With HSE06 + spin-orbit coupling, we obtain for hole transport in Na2Mg(SeO4)2·2H2O (P-1) (remark: The holes are so heavy that they may hop rather than move in bands, which the calculation assumes) a Seebeck coefficient at 600 K (doping 1e+18 per cm³) of 830 μV/K, a Seebeck coefficient at 600 K (doping 1e+19 per cm³) of 631 μV/K, a Seebeck coefficient at 600 K (doping 1e+20 per cm³) of 433 μV/K and a Seebeck coefficient at 600 K (doping 1e+21 per cm³) of 239 μV/K. With HSE06 + spin-orbit coupling, we obtain for electrons as charge carriers in Li2HfO3 (C2/c) a Seebeck coefficient at 900 K (doping 1e+18 per cm³) of -665 μV/K, a Seebeck coefficient at 900 K (doping 1e+19 per cm³) of -468 μV/K, a Seebeck coefficient at 900 K (doping 1e+20 per cm³) of -280 μV/K and a Seebeck coefficient at 900 K (doping 1e+21 per cm³) of -127 μV/K. With r2SCAN, we obtain for Sr3Al4O9 (P-1) (remark: without LO-TO splitting) a top optical phonon of 882 cm⁻¹. Calculations on Sr5NbN5 (Pbcm) with r2SCAN yield a rms displacement at 298 K (N, a) of 0.096 Å, a rms displacement at 298 K (N, b) of 0.102 Å and a rms displacement at 298 K (N, c) of 0.099 Å.